First-principles data

* LuAg4 [I4/m], r2SCAN structure: LAK specific Sharvin conductance, (001) plane 0.467 ×10¹⁵ S/m², specific Sharvin conductance, (100) plane 0.442 ×10¹⁵ S/m², specific Sharvin conductance, (110) plane 0.465 ×10¹⁵ S/m², specific Sharvin conductance, (101) plane 0.491 ×10¹⁵ S/m², specific Sharvin conductance, (111) plane 0.502 ×10¹⁵ S/m²
* half-Heusler MgCuBi, r2SCAN structure: DFT (r2SCAN) specific Sharvin conductance, (001) plane 0.208 ×10¹⁵ S/m², specific Sharvin conductance, (110) plane 0.212 ×10¹⁵ S/m², specific Sharvin conductance, (111) plane 0.216 ×10¹⁵ S/m²
* SrPb [Cmcm], r2SCAN structure, axes c < a < b: hybrid DFT (HSE06) specific Sharvin conductance, (111) plane 0.221 ×10¹⁵ S/m²
* FeB-type HfSi [Pnma, No. 62]: hybrid DFT (HSE06) (remark: not checked against measurements) specific Sharvin conductance, (001) plane 0.211 ×10¹⁵ S/m², specific Sharvin conductance, (100) plane 0.223 ×10¹⁵ S/m², specific Sharvin conductance, (010) plane 0.240 ×10¹⁵ S/m², specific Sharvin conductance, (110) plane 0.233 ×10¹⁵ S/m², specific Sharvin conductance, (101) plane 0.220 ×10¹⁵ S/m², specific Sharvin conductance, (011) plane 0.235 ×10¹⁵ S/m²
* Y3Ag3Ga8 [Immm], r2SCAN structure, axes a < b < c: DFT (r2SCAN) specific Sharvin conductance, (001) plane 0.235 ×10¹⁵ S/m², specific Sharvin conductance, (100) plane 0.253 ×10¹⁵ S/m², specific Sharvin conductance, (010) plane 0.169 ×10¹⁵ S/m², specific Sharvin conductance, (110) plane 0.243 ×10¹⁵ S/m², specific Sharvin conductance, (101) plane 0.250 ×10¹⁵ S/m², specific Sharvin conductance, (011) plane 0.209 ×10¹⁵ S/m²
* tetragonal SrRh2Ge2 [I4/mmm, No. 139], r2SCAN structure: LAK specific Sharvin conductance, (001) plane 0.402 ×10¹⁵ S/m², specific Sharvin conductance, (100) plane 0.319 ×10¹⁵ S/m², specific Sharvin conductance, (110) plane 0.318 ×10¹⁵ S/m², specific Sharvin conductance, (101) plane 0.345 ×10¹⁵ S/m², specific Sharvin conductance, (111) plane 0.326 ×10¹⁵ S/m²
* La2Al3Ge4 [Cmce], r2SCAN structure, axes a < c < b: r²SCAN+SOC specific Sharvin conductance, (111) plane 0.313 ×10¹⁵ S/m²
* ScPdGe [P-62m], r2SCAN structure: LAK specific Sharvin conductance, (0001) plane 0.601 ×10¹⁵ S/m², specific Sharvin conductance, (10-10) plane 0.420 ×10¹⁵ S/m², specific Sharvin conductance, (11-20) plane 0.422 ×10¹⁵ S/m², specific Sharvin conductance, (10-11) plane 0.595 ×10¹⁵ S/m²
* tetragonal ZrGeSb [P4/nmm, No. 129], r2SCAN structure: hybrid DFT (HSE06) specific Sharvin conductance, (001) plane 0.203 ×10¹⁵ S/m², specific Sharvin conductance, (100) plane 0.518 ×10¹⁵ S/m², specific Sharvin conductance, (110) plane 0.441 ×10¹⁵ S/m², specific Sharvin conductance, (101) plane 0.479 ×10¹⁵ S/m², specific Sharvin conductance, (111) plane 0.431 ×10¹⁵ S/m²
* hexagonal CaPd2Al3 [P6/mmm, No. 191], r2SCAN structure: r²SCAN+SOC specific Sharvin conductance, (0001) plane 0.476 ×10¹⁵ S/m², specific Sharvin conductance, (10-10) plane 0.345 ×10¹⁵ S/m², specific Sharvin conductance, (11-20) plane 0.338 ×10¹⁵ S/m², specific Sharvin conductance, (10-11) plane 0.479 ×10¹⁵ S/m²
* orthorhombic La2InSi2 [Pbam, No. 55], r2SCAN structure, axes c < a < b: r²SCAN+SOC specific Sharvin conductance, (001) plane 0.338 ×10¹⁵ S/m², specific Sharvin conductance, (100) plane 0.146 ×10¹⁵ S/m², specific Sharvin conductance, (010) plane 0.177 ×10¹⁵ S/m², specific Sharvin conductance, (110) plane 0.153 ×10¹⁵ S/m², specific Sharvin conductance, (101) plane 0.299 ×10¹⁵ S/m², specific Sharvin conductance, (011) plane 0.327 ×10¹⁵ S/m²
* orthorhombic BaAu [Pnma, No. 62], r2SCAN structure, axes b < c < a: DFT (r2SCAN) specific Sharvin conductance, (001) plane 0.266 ×10¹⁵ S/m², specific Sharvin conductance, (100) plane 0.262 ×10¹⁵ S/m², specific Sharvin conductance, (010) plane 0.339 ×10¹⁵ S/m², specific Sharvin conductance, (110) plane 0.321 ×10¹⁵ S/m², specific Sharvin conductance, (101) plane 0.270 ×10¹⁵ S/m², specific Sharvin conductance, (011) plane 0.311 ×10¹⁵ S/m²
* CuS2 [Pnnm], r2SCAN structure, axes c < a < b: LAK specific Sharvin conductance, (111) plane 0.613 ×10¹⁵ S/m²
* Hf6PtAl2 [P-62m], r2SCAN structure: DFT-PBEsol specific Sharvin conductance, (0001) plane 0.889 ×10¹⁵ S/m², specific Sharvin conductance, (10-10) plane 0.281 ×10¹⁵ S/m², specific Sharvin conductance, (11-20) plane 0.281 ×10¹⁵ S/m², specific Sharvin conductance, (10-11) plane 0.821 ×10¹⁵ S/m²
* orthorhombic ScOs3B4 [Cmcm, No. 63], r2SCAN structure, axes a < c < b: DFT-PBEsol specific Sharvin conductance, (001) plane 0.361 ×10¹⁵ S/m², specific Sharvin conductance, (100) plane 0.335 ×10¹⁵ S/m², specific Sharvin conductance, (010) plane 0.0695 ×10¹⁵ S/m², specific Sharvin conductance, (110) plane 0.325 ×10¹⁵ S/m², specific Sharvin conductance, (101) plane 0.338 ×10¹⁵ S/m², specific Sharvin conductance, (011) plane 0.284 ×10¹⁵ S/m²
* tetragonal ZrTi2Ga4 [I4/mmm, No. 139], r2SCAN structure: LAK specific Sharvin conductance, (001) plane 0.744 ×10¹⁵ S/m², specific Sharvin conductance, (100) plane 0.470 ×10¹⁵ S/m², specific Sharvin conductance, (110) plane 0.447 ×10¹⁵ S/m², specific Sharvin conductance, (101) plane 0.627 ×10¹⁵ S/m², specific Sharvin conductance, (111) plane 0.585 ×10¹⁵ S/m²
* hexagonal Zr4Al3 [P6/mmm, No. 191]: r²SCAN+SOC (remark: not checked against measurements) specific Sharvin conductance, (0001) plane 0.491 ×10¹⁵ S/m², specific Sharvin conductance, (10-10) plane 0.338 ×10¹⁵ S/m², specific Sharvin conductance, (11-20) plane 0.335 ×10¹⁵ S/m², specific Sharvin conductance, (10-11) plane 0.475 ×10¹⁵ S/m², direction-averaged specific Sharvin conductance 0.433 ×10¹⁵ S/m²
* ZrIn2 [I41/amd], r2SCAN structure: hybrid DFT (HSE06) specific Sharvin conductance, (001) plane 0.254 ×10¹⁵ S/m², specific Sharvin conductance, (100) plane 0.326 ×10¹⁵ S/m², specific Sharvin conductance, (110) plane 0.328 ×10¹⁵ S/m², specific Sharvin conductance, (101) plane 0.323 ×10¹⁵ S/m², specific Sharvin conductance, (111) plane 0.327 ×10¹⁵ S/m²
* tetragonal Pd5AgP [P4/mmm, No. 123]: hybrid DFT (HSE06) (remark: not checked against measurements) specific Sharvin conductance, (001) plane 0.577 ×10¹⁵ S/m², specific Sharvin conductance, (100) plane 0.521 ×10¹⁵ S/m², specific Sharvin conductance, (110) plane 0.563 ×10¹⁵ S/m², specific Sharvin conductance, (101) plane 0.548 ×10¹⁵ S/m², specific Sharvin conductance, (111) plane 0.561 ×10¹⁵ S/m², direction-averaged specific Sharvin conductance 0.555 ×10¹⁵ S/m²
* Hf2Cd [I4/mmm], r2SCAN structure: DFT (r2SCAN) specific Sharvin conductance, (001) plane 0.345 ×10¹⁵ S/m², specific Sharvin conductance, (100) plane 0.429 ×10¹⁵ S/m², specific Sharvin conductance, (110) plane 0.479 ×10¹⁵ S/m², specific Sharvin conductance, (101) plane 0.429 ×10¹⁵ S/m², specific Sharvin conductance, (111) plane 0.479 ×10¹⁵ S/m²
* LuTe3 [Cmcm], r2SCAN structure, axes a < c < b: r²SCAN+SOC (remark: without dispersion, so weakly bound layers or chains may lie too far apart) specific Sharvin conductance, (111) plane 0.407 ×10¹⁵ S/m²
* SrNi2As2 [I4/mmm], r2SCAN structure: LAK specific Sharvin conductance, (001) plane 0.413 ×10¹⁵ S/m², specific Sharvin conductance, (100) plane 0.716 ×10¹⁵ S/m², specific Sharvin conductance, (110) plane 0.701 ×10¹⁵ S/m², specific Sharvin conductance, (101) plane 0.690 ×10¹⁵ S/m², specific Sharvin conductance, (111) plane 0.689 ×10¹⁵ S/m²
* CrB-type YGe [Cmcm], r2SCAN structure, axes c < a < b: LAK specific Sharvin conductance, (001) plane 0.680 ×10¹⁵ S/m², specific Sharvin conductance, (100) plane 0.171 ×10¹⁵ S/m², specific Sharvin conductance, (010) plane 0.273 ×10¹⁵ S/m², specific Sharvin conductance, (110) plane 0.195 ×10¹⁵ S/m², specific Sharvin conductance, (101) plane 0.510 ×10¹⁵ S/m², specific Sharvin conductance, (011) plane 0.641 ×10¹⁵ S/m²
* CsCl-type TiRe: DFT (r2SCAN) (remark: not checked against measurements) specific Sharvin conductance, (001) plane 1.22 ×10¹⁵ S/m², specific Sharvin conductance, (110) plane 1.18 ×10¹⁵ S/m², specific Sharvin conductance, (111) plane 1.19 ×10¹⁵ S/m², direction-averaged specific Sharvin conductance 1.20 ×10¹⁵ S/m²